{"compound": "silicon impurity at the CSL Σ3 (112)[1-10] symmetric tilt boundary in face-centred cubic rhodium", "system": "one segregated atom for every 0.71 nm² of boundary", "method": "DFT (r2SCAN)", "remark": "not checked against measurements", "free-surface segregation energy from a substitutional site in bulk Rh (negative if bound) (solute at its most stable site on either fracture surface) [eV]": -0.85}